rVV10 gives SnGeSeTe in R3m (+2% uniaxial strain along [0001]) a strain energy E$_s$ of 0.973 meV atom⁻¹ and an axial stress under uniaxial loading (tensile positive) of 0.526 GPa.
r2SCAN gives tetragonal Zn$_5$Au$_2$Pd in I4/mmm, no. 139 an atomic volume of 14.8 Å^3/atom.
r2SCAN gives Ni2Se3 in R-3m (remark: doubtful: it includes the strain energy of another functional's geometry) an enthalpy of formation of -0.25 eV/atom.
r2SCAN gives orthorhombic SnIn$_2$Au$_6$Sb in Pmm2, no. 25 a ρ of 12.33 g/cc, an avg. NN distance r$_{NN}$ of 2.744 Å, an a of 4.444 Å, a unit cell dimension b of 5.654 Å, a c-axis length of 8.854 Å and a mean Au-site bond distance (CN = 11) of 3.036 Å.
r²SCAN-L gives TaAsP in P2/c (-1.6% uniaxial strain along [010]) a strain energy E$_s$ of 3.379 meV atom⁻¹ and an axial stress under uniaxial loading (tensile positive) of -3.825 GPa.
PBEsol predicts that tetragonal Ag$_2$Pd$_9$Cr in P4/mmm, no. 123 ((100)-layered antiferromagnetic order) has an atomic volume of 14.7 Å^3/atom.
r2SCAN gives Li3SbTe4 in Cmmm an atomic volume of 25.7 Å^3/atom.
LDA gives orthorhombic ZrHf$_2$N in Cmmm, no. 65 an enthalpy of formation of -1.16 eV/atom.